Simulation summary

Task: estimate the PW6B95-D3(BJ)//ωB97X-D3(BJ) result for the initial complex formed between Ta(NH₂)₃I₂ and NH₃ in the gas phase before protolytic cleavage to Ta(NH₂)₄I and HI (S = 0) (remark: not checked against measurements).
Answer: enthalpy relative to the separated reactants at 298 K -89.6 kJ mol⁻¹

Q: What does HISS give for arsenic at the zirconium position in monoclinic ZrO₂ (total spin moment of 1 μB in the -2 charge state and 0 μB in the -3 charge state) (remark: one charge is never the lowest (negative U); the same atoms are lower as another defect; this method missed its lab check)?
A: The triple acceptor level (2-/3-) above Ev is 5.64 eV and the triple acceptor level (2-/3-) below Ec is 0.50 eV.

Q: What does HSE06 on r2SCAN geometries give for an O atom (bonded to 1 In and 2 Ga; 2.82 Å from the defect) at an O vacancy holding one H (charge +1; as H on metal; the missing O was bonded to 1 In and 2 Ga; nearest metals Ga at 1.6 Å, In at 2.2 Å, Ga at 2.8 Å, In at 3.4 Å and Ga at 3.6 Å) in amorphous In-Ga-O with In:Ga = 1:1 (remark: such values missed their lab check; a learned potential made the glass; includes a lasting rearrangement of the glass)?
A: The NQCC C_Q for ¹⁷O is 5.94 MHz.

Task: estimate the r2SCAN+rVV10 result for the reaction AlCl3(g) → AlCl2* + Cl* (dissociative adsorption; the two halves go to the two atoms of one dimer) at whichever two nearby dimer atoms give the lowest path (bare Si and bare Si) on clean Si(001)-2×1 (2.36 nm² cell) (remark: the saddle may be that of another motion; so low a frequency is only rough).
Answer: lower limit of the transition-state imaginary vibrational frequency 37 cm^-1

Task: estimate the rev-vdW-DF2 result for an ordered monolayer of the phosphonic acid C6H6F9O3P (R-PO(OH)2 → RPO3H* + ½ H2, R = 1H,1H,2H,2H-perfluorohexyl) on clean Pt(111) (remark: not checked against measurements; a small difference, which magnifies errors).
Answer: incremental reaction energy per added molecule (2.50 → 3.00 nm⁻², negative if exothermic) -1.2 eV and incremental reaction energy per added molecule (3.00 → 3.75 nm⁻², negative if exothermic) -1.2 eV

Q: What does DD-PBE0 on HSE06 geometries give for the oxygen self-interstitial adjacent to hafnium at the indium position in bixbyite In₂O₃ (charge 0, spin 1/2, on the In site with 6 O at a mean 2.19 Å, about C1 symmetry, nucleus: In with 6 O at 2.09 to 2.22 Å, 3.8 Å from the atom with the most spin) (remark: this charge is never the stable one; the isotropic part lacks core polarization)?
A: The isotropic hyperfine coupling constant a_iso for ¹¹⁵In is -40.1 MHz and the axial component of the ¹¹⁵In hyperfine tensor, (A∥ − a_iso)/2 is 3.01 MHz.

Q: What does DFT-r2SCAN give for Nb at the Σ5 (210)[001] symmetric tilt grain boundary in fcc Ir (one solute atom per 0.83 nm²) (remark: only its sign was checked against measurements; the fracture surfaces are metastable)?
A: The change in ideal work of separation per segregant atom, Rice-Wang thermodynamic model, segregant remaining at its as-fractured site (negative if embrittling) is 0.20 eV and the ΔW_sep (solute at its as-cleaved surface site) is 0.04 J/m2.

Q: What does r2SCAN+rVV10 give for layered hexagonal (held flat) GaN with Ca on 8.33% of the cation sites and Zr on 8.33% of the cation sites (clamped to the wurtzite phase's (0001) plane at 0% biaxial strain, one quasi-random Ga40Ca4Zr4N48 cell) (remark: not checked against measurements)?
A: The unit-cell parameter a is 3.266 angstrom and the c lattice parameter is 5.012 angstrom.

Task: estimate the DFT-r2SCAN result for Cl at the Σ13 (314̄0)[0001] symmetric tilt grain boundary in hcp Ru (segregation site: most compressed Ru, boundary area per solute atom = 0.83 nm²) (remark: this method missed its lab check).
Answer: impurity segregation energy with respect to the substitutional position in bulk Ru (negative = attractive) -1.68 eV

Task: estimate the rev-vdW-DF2 result for atomic F adsorbed as a layer on the Al-terminated (100) face of NiAl (10.6 F/nm²) (remark: this method missed its lab check on pure metals; the clean slab may be magnetic; metastable, as a structure with a displaced host atom lies lower).
Answer: per-F average adsorption energy relative to gaseous HF minus one-half gaseous H₂, negative if exothermic -2.02 eV

Task: estimate the r2SCAN-D4//rev-vdW-DF2 result for solid Os(C10H16)(cod) (C10H16 has SMILES C=C[CH-]CCC(C)=C([CH2-])C) (molecular crystal, space group Pbca, 8 formula units per primitive cell, hypothetical packing copied from the Ru analogue) (remark: the same calculation in rev-vdW-DF2 missed its lab check on differences between like compounds).
Answer: vibrationless sublimation energy Δ_subE at 0 K 104.0 kJ mol⁻¹, ΔH_subl at 298 K (est., static energy less 2RT) 99.1 kJ mol⁻¹ and static sublimation energy (D4 dispersion term only) 74.5 kJ mol⁻¹

Task: estimate the RPBE on r2SCAN geometries result for the recoil ejection of Cl from the surface of initially bare amorphous InGaZnO₄ surface modified by 0.9 added HCl per nm² (Cl knocked outward at 0° to the surface normal, no atom higher, 2 Cl-Zn bonds to the substrate, 1.16 nm² supercell at 0 K) (remark: not checked against measurements; not converged with the k-mesh; a learned potential made the glass).
Answer: unrelaxed removal energy of neutral Cl (all atoms fixed) 4.02 eV

Q: What does r2SCAN+rVV10 give for La-substituted Pbca HfO₂ (antipolar orthorhombic), La/(all cations) = 6.25%, compensating O vacancy site fraction = 1.56% (Hf₃₀La₂O₆₃ SQS supercell, one configuration, matched to the polar phase's (111) plane at 0% biaxial strain, own lowest-energy orientation) (remark: not checked against measurements)?
A: The computed band-gap energy (counting any defect levels) is 4.12 eV.

Q: What does CCSD(T)//ωB97X-D3(BJ) give for gaseous Pt(CO)2(NCMe) (name: (acetonitrile)dicarbonylplatinum) (remark: not checked against measurements; the ion may have a lower form)?
A: The adiabatic electron affinity for forming the anion as weakly bound fragments is 0.99 eV.

Task: estimate the rev-vdW-DF2 result for N₂H₄ on Mo(321) in the presence of preadsorbed acac (1.8 ligands/nm²) (1.67 nm² cell, acac: acetylacetonate) (remark: the layer has a lower arrangement that the search missed).
Answer: net atoms-in-molecules (AIM) charge of the adsorbate 0.04 e, ΔΦ_ads -0.41 eV and largest harmonic frequency of the adsorbed species 3378 cm^-1

Q: What does ωB97M-V/C-PCM//B3LYP-D4 give for aqueous-phase scission of the silicon–oxygen bond in Si(OH)₂F-OSi(OH)₃ (a molecular model for SiO₂) by the HF₂⁻ ion (4 additional explicit water molecules, 1 M etchant, associative mechanism) (remark: this method missed its lab check; the vibrations don't confirm a saddle)?
A: The ΔG_TS2 (Si-O breaking + H transfer, T = 25 °C, relative to the free reactants) is 24.7 kJ mol⁻¹.

Task: estimate the ωB97X-D3(BJ) result for the gas-phase protolysis ScCp3 + N2H4 → Sc(NH2NH)Cp2 + CpH.
Answer: d(Sc–N) of the new bond in the first product 2.07 angstrom, Sc–N Mayer bond order in the first product (new bond) 1.40, first product's Hirshfeld charge on scandium 0.41 e, distance between the newly bonded H and C atoms in the second product 1.11 angstrom and MBO of the newly formed H–C bond in product 2 0.92

Q: What does harmonic transition-state theory on optB88-vdW//rev-vdW-DF2 give for SiCl₃* → SiCl₂* + Cl* on Si/Ti-terminated Ti₅Si₃(0001) (remark: the same calculation in rev-vdW-DF2 missed its lab check on barriers; the program warned about an electronic state; the barrier may be too low, as DFT didn't follow the whole path)?
A: The log10 of the forward rate coefficient in s⁻¹ at 200 °C is 6.8, the log10 of the forward rate coefficient in s⁻¹ at 300 °C is 7.8, the log10 of the forward rate coefficient in s⁻¹ at 400 °C is 8.6 and the log10 kb (s⁻¹ per site, unit coverages) at 300 °C is -5.0.

Q: What does rev-vdW-DF2 on r2SCAN+rVV10 geometries give for one Mg atom on free-standing pristine monolayer GaSe (remark: the same calculation in r2SCAN+rVV10 missed its lab check; a lower state that displaces an atom of the sheet isn't counted)?
A: The binding energy at the most stable site, relative to the free atom (positive = bound) is 0.19 eV.

Task: estimate the r2SCAN+rVV10 on r2SCAN geometries result for the recoil ejection of F from the surface of initially clean Al(111) with 29.0 F atoms added per nm² (F knocked outward at 0° to the surface normal, no atom higher, 2 F-Al bonds to the substrate, 0.83 nm² supercell at 0 K) (remark: the same calculation in r2SCAN missed its lab check on differences between elements' cohesive energies).
Answer: unrelaxed removal energy of neutral F (all atoms fixed) 8.02 eV

Task: estimate the r2SCAN+rVV10 result for the reaction B-N + HBr → B-Br + H-N of one molecule with one B-N bond in Si₂₈B₂₄N₅₄C₈H₁₀ model of amorphous SiBCN with 8 at.% hydrogen (at one 1.43 Å bond picked as typical, with the attacked B bonded to 2 N and 1 C, and the leaving N to 2 B and 1 Si at angles of 107° and 120° to the bond, before the molecule comes) (remark: the glass is a bond-switching model).
Answer: Bader atomic charge Q of the attacked boron centre 2.12 e and net Bader charge on the departing N -2.24 e

Task: estimate the r2SCAN molecular dynamics result for the recoil ejection of GeO from the surface of bare buckled-dimer Ge(100)-p(2×2) + O (0.8 nm⁻²) (kick along the outward normal to the group GeO as a whole with ligands that it shared with its neighbours, which has 2 Ge-Ge and 1 O-Ge bonds to the surface and whose Ge lies 0.07 Å below the highest atom, 1.28 nm² cell at 0 K) (remark: not checked against measurements).
Answer: estimated kinetic energy of outward center-of-mass motion of escaped GeO for a recoil of 5.461 eV 0.19 eV, estimated kinetic energy of outward center-of-mass motion of escaped GeO for a recoil of 6.09 eV 1.07 eV and estimated kinetic energy of outward center-of-mass motion of escaped GeO for a recoil of 6.533 eV 0.84 eV

Q: What does HSE06 on r2SCAN geometries give for an extra Au atom in amorphous SiO2 (Fermi level at mid-gap) (remark: not checked against measurements; a learned potential made the glass)?
A: The minimum-energy charge state q is 1 e.

Q: What does RPBE give for cluster of 4 Re atoms on Co(0001) (most stable three-dimensional or standing geometry)?
A: The smallest Re-Re separation within the cluster is 2.41 angstrom, the closest contact with a surface Co atom is 2.38 angstrom, the Q_Bader of the cluster is 0.17 e, the net spin magnetisation of the cluster by Hirshfeld partitioning is 1.3 μB and the metal–support adhesion energy of the whole cluster, with the free cluster held in its adsorbed shape (positive if bound) is 9.64 eV.

Task: estimate the DFT-HSE06 result for hydrogen in an interstitial position adjacent to gallium at the titanium position in rutile (TiO₂) (charge -1, spin 1/2, about C1 symmetry, nucleus: Ga with 6 O at 1.94 to 2.03 Å, part of the defect, 3.5 Å from the atom with the most spin) (remark: the isotropic part lacks core polarization).
Answer: gallium-69 contact hyperfine constant 1.88 MHz and Ga-69 dipolar hyperfine constant A_dip (A∥ = A_iso + 2A_dip) 0.30 MHz

Q: What does PBEsol + a Boltzmann size-effect model give for WNi4 (I4/m) (averaged over orientations, single crystal with fully diffuse surfaces) (remark: not checked against measurements; its bulk resistivity comes from a calculation that missed its lab check)?
A: The thin-film resistivity at 295 K and 5 nm thickness is 40.6 micro-ohm cm, the thin-film resistivity at 295 K and 10 nm thickness is 33.9 micro-ohm cm, the thin-film resistivity at 295 K and 20 nm thickness is 30.6 micro-ohm cm and the thin-film resistivity at 295 K and 50 nm thickness is 28.7 micro-ohm cm.

Task: estimate the optB88-vdW//rev-vdW-DF2 result for the reaction Ta(Cp)* → Ta* + (Cp)* on Si-terminated TaSi2(10-12) precovered with 15.7 Si per nm² (simulation cell of 1.53 nm² in the surface plane) (remark: the same calculation in rev-vdW-DF2 missed its lab check on clean surfaces' barriers; the surface itself rearranges; the layer has a lower arrangement that the search missed; the layer is metastable; DFT didn't follow the whole path).
Answer: reaction barrier measured from the adsorbed reactant 3.15 eV

Task: estimate the rev-vdW-DF2 result for an ordered monolayer of the carboxylic acid C12H24O2 (R-COOH → RCOO* + ½ H2, R = undecyl) on clean Au(111) (molecular coverage 3.92 nm⁻², 2 per periodic cell) (remark: this kind of calculation missed its lab check; such tilts were far too large; without the herringbone reconstruction).
Answer: mean polar angle of the tail axes w.r.t. the surface normal 50 °

Task: estimate the r2SCAN on HSE06 geometries result for phosphorus at the nitrogen position adjacent to magnesium at the gallium position in GaN (charge 0, spin 1/2, about C3v symmetry, nucleus: P with 3 Ga at 2.23 Å and 1 Mg at 2.49 Å, part of the defect and with the most spin) (remark: the isotropic part lacks core polarization).
Answer: isotropic hfcc a(³¹P) 206 MHz and ³¹P dipolar HFC A_dip (A∥ = A_iso + 2A_dip) 192 MHz

Q: What does PBE0-D3(BJ) on r2SCAN+rVV10 geometries give for the reaction Si-O + H2S → Si-SH + H-O of one molecule with one Si-O bond in amorphous Si2N2O (at one 1.63 Å bond picked for a low transition state, with the attacked Si bonded to 3 O and 1 N, and the leaving O to 2 Si at an angle of 122° to the bond) (remark: a learned potential made the glass)?
A: The computed Eg (Γ point, unreacted cell without the molecule) is 5.91 eV and the computed HOMO–LUMO gap of the reactant-complex cell at Γ is 5.69 eV.

Q: What does DFT-r2SCAN give for an O atom (of a hydroxyl; neighbours Ga at 1.86 Å (which has 5 O), Zn at 1.94 Å (4 O); H at 0.983 Å; 0.98 Å from the defect) at interstitial H (charge -1; as a hydroxyl; nearest metals Zn at 2.4 Å, Ga at 2.5 Å, Ga at 2.6 Å, Zn at 2.7 Å and Ga at 3.0 Å) in amorphous Ga-Zn-O with Ga:Zn = 1:1 (remark: such values missed their lab check; a learned potential made the glass; metals trap two of the electrons; includes a lasting rearrangement of the glass; the sign means little, as η is near 1)?
A: The NQCC C_Q for ¹⁷O is 5.80 MHz and the EFG tensor asymmetry is 0.87.

Q: What does DD-PBE0 on HSE06 geometries give for F on C's site next to Sc on Si's site in 4H-SiC (P63mc) (4H polytype, charge +1, spin 1/2, on the hexagonal site of C and the quasi-cubic site of Si, about Cs symmetry, nucleus: C with 4 Si at 1.86 to 1.90 Å, 1.86 Å from the atom with the most spin, mean of 2 alike)?
A: The isotropic ¹³C hyperfine coupling constant is 5.40 MHz, the b(¹³C) (where A∥ = a + 2b) is 3.81 MHz and the ∫(ρ↑ − ρ↓) dV over the atom's Voronoi cell is 0.036 electrons.